Calculated properties

orthorhombic Ti<sub>3</sub>BN (Pnma) / r2SCAN / cell volume per atom 11.7 A^3/atom
GaO(OH) (R3m) / r²SCAN+rVV10 / net magnetization 0.00 Bohr magnetons per atom